First-principles data

DFT (r2SCAN) gives In$_2$VO$_5$ (1 0 1) (space group Pnma) an E$_{vac}$ − E$_F$ of 4.37 eV.
Meep, on r2SCAN predicts that Ca$_2$AlGe$_3$ (space group Pnma) has an extinction ratio of the wire-grid polariser at a wavelength of 193 nm of 13.8 dB and a pass-axis transmittance of the wire grid at 193 nm of 28 %.
r2SCAN, for the best-conducting or the mean polarisation predicts that Ca2Ga3Ge (space group Pmm2) (remark: above a zero of ε1 at 1.19 eV that is too damped to count) has a lowest plasmon energy ħω_p (highest-conductivity or averaged polarization) of 13.46 eV.
r2SCAN+U gives K$_2$NiO$_2$ (1 1 0) (space group I4/mmm) an E$_{vac}$ − E$_{VBM}$ of 4.74 eV.
DFT (r2SCAN) gives MgP2O6 (space group C2/c) a κ$_L$ along a at room temperature (BTE, r2SCAN) of 5.70 W m-1 K-1, a b-axis κ$_l$ at room temperature obtained by solving the BTE with the r²SCAN functional of 5.59 W m-1 K-1, a c-axis phonon thermal conductivity κ$_{ph}$ at room temperature (Boltzmann transport equation, r²SCAN meta-GGA) of 13.27 W m-1 K-1, a MFP below which phonons contribute 50% of κ$_{lat}$ at room temperature (r²SCAN, BTE) of 18.3 nm, a Tr(κ$_L$)/3 of the isotopically pure material at room temperature (BTE, r2SCAN functional) of 7.97 W m-1 K-1 and a τ$_{4ph}$⁻¹/τ$_{tot}$⁻¹ for heat-carrying modes (r2SCAN-BTE, T = 300 K) of 16.1 %.
r2SCAN+DMFT at 600 K, paramagnetic gives Sm-124 (Cu4SmBa2O8) (double counting: following, kelvin: 600) (remark: 4f levels left out) a DMFT bandgap E$_g$ in the PM phase of 0.0 eV.
DFT (PBEsol) gives Sc$_3$AsTe$_2$ (space group C2/m) a calculated bandgap energy of 0.00 eV.
r2SCAN+rVV10 gives BiSb (space group R3m) (remark: without scattering by electrons) a κ$_L$ along a at room temperature (BTE, r2SCAN) of 5.40 W m-1 K-1, a b-axis κ$_l$ at room temperature obtained by solving the BTE with the r²SCAN functional of 5.40 W m-1 K-1, a c-axis phonon thermal conductivity κ$_{ph}$ at room temperature (Boltzmann transport equation, r²SCAN meta-GGA) of 3.12 W m-1 K-1, a Tr(κ$_L$)/3 of the isotopically pure material at room temperature (BTE, r2SCAN functional) of 4.66 W m-1 K-1 and a r2SCAN-BTE phonon thermal conductivity at room temperature, maximised over all directions of 5.40 W m-1 K-1.
DFT (r2SCAN) predicts that SrIrAs2 (space group Cmcm) has a net magnetic moment μ of 0.00 μ_B/atom.
hybrid DFT (HSE06) gives AgIn2AsTe2 (space group I-4m2) (temperature: 300) a phonon thermal conductivity along c at room temperature from Boltzmann transport calculations with the HSE06 hybrid functional of 1.76 W m-1 K-1.
DFT (r2SCAN) gives tetragonal Cr$_2$B (1 0 3) (nonmagnetic calculation) an E$_{vac}$ − E$_F$ of 4.52 eV. In the lab, Cr2B (phase not stated) shows a work function of 2.58 eV (298 K).
DFT (r2SCAN) predicts that Sr$_2$Sc$_2$O$_5$ (space group Pbam) has a ρ$_{calc}$ of 4.44 g/cc, an E$_{compound}$ − E$_{competing}$ phases of 50 meV per atom and a cohesive energy of the solid of 6.32 eV/atom.
DFT (r2SCAN) predicts that Ba4Zr3O10 (space group I4/mmm) has a volume of 15.7 A^3/atom.
hybrid DFT (HSE06) gives BaTe$_2$ (space group I4/mcm) an ε$_∞$ of 7.02, a min ω$_{opt}$(Γ) of 17 cm^-1 and a highest zone-centre phonon wavenumber with the longitudinal-optical (LO) correction of 185 cm^-1.
DFT (r2SCAN) gives NaNiIO$_6$ (space group P312) a r2SCAN-BTE phonon thermal conductivity at room temperature, maximised over all directions of 18.77 W m-1 K-1.
DFT (r2SCAN) predicts that Lu$_2$Mo$_3$O$_{12}$ (space group Pbcn) has a net magnetic moment μ of 0.00 μ_B/atom.
HSE06+D3 gives Cu2ZnSiSe4 (space group Pmn21) a calculated direct gap E$_g$^dir of 1.86 eV, a ρ$_{calc}$ of 5.42 g/cc and an E$_{compound}$ − E$_{competing}$ phases of -13 meV per atom. When it is measured, the smallest direct gap is 2.35 eV (wurtz-stannite, 300 K) and the density is 5.22 g/cm³ (orthorhombic).
r2SCAN+rVV10 predicts that KMnCl$_3$ (1 0 2) (space group Pnma) has a surface energy per unit area of 0.31 J m-2.
ensemble Monte Carlo (on r2SCAN's valleys corrected by HSE06) predicts that beta-LiGaO$_2$ has an electron velocity roll-off from the peak field E$_p$ to 2E_p of 26 %, a peak drift velocity v$_p$ of electrons of 2.19 10⁷ cm/s, a field strength at which the electron drift velocity rises to 90% of its maximum of 550 kV/cm, an electron drift mobility in the field direction from Monte Carlo simulation of 210 cm²/Vs, a field strength at which the electron drift velocity v$_d$ peaks of 750 kV/cm and an average carrier energy for electrons under a 300 kV/cm applied field of 0.084 eV.
strained cells' stresses (r2SCAN+rVV10) gives CdAlBiTe (space group Pca2$_1$) (temperature: 300, bands: hse06, carriers: electrons, doping: 19) a P-wave modulus (AMSET input) of 68 GPa.
r2SCAN+U predicts that RbLa2Mn2O7 (space group I4/mmm) has a bulk elastic modulus of 153 GPa.
DFT (r2SCAN) predicts that Cu$_2$MgSiSe$_2$S$_2$ (space group C2) has a r2SCAN-BTE phonon thermal conductivity at room temperature, maximised over all directions of 4.87 W m-1 K-1.
DFT (r2SCAN) predicts that HfSi$_2$O$_6$ (space group C2/c) has a κ$_L$ along a at room temperature (BTE, r2SCAN) of 9.54 W m-1 K-1, a b-axis κ$_l$ at room temperature obtained by solving the BTE with the r²SCAN functional of 9.72 W m-1 K-1, a c-axis phonon thermal conductivity κ$_{ph}$ at room temperature (Boltzmann transport equation, r²SCAN meta-GGA) of 13.74 W m-1 K-1, a MFP below which phonons contribute 50% of κ$_{lat}$ at room temperature (r²SCAN, BTE) of 49.9 nm, a Tr(κ$_L$)/3 of the isotopically pure material at room temperature (BTE, r2SCAN functional) of 10.81 W m-1 K-1 and a τ$_{4ph}$⁻¹/τ$_{tot}$⁻¹ for heat-carrying modes (r2SCAN-BTE, T = 300 K) of 11.5 %.
Boltzmann equation in r2SCAN gives Li$_2$CdTiO$_4$ (space group I$\bar{4}$2m) a relative coherence contribution to the lattice thermal conductivity at room temperature (BTE, r2SCAN) of 3.36 %, a max/min LTC anisotropy at room temperature (DFT-r2SCAN + BTE) of 1.35, a 300 K lattice thermal conductivity (LTC) in the lowest-κ direction from r2SCAN Boltzmann transport calculations of 6.00 W m-1 K-1, an average phonon broadening relative to mode frequency at room temperature from the BTE with the r2SCAN functional of 2.08 %, a r2SCAN BTE lattice thermal conductivity at room temperature, averaged over x, y and z of 7.38 W m-1 K-1 and an average lattice thermal conductivity at room temperature for a grain size of 20 nm (r2SCAN) of 3.07 W m-1 K-1.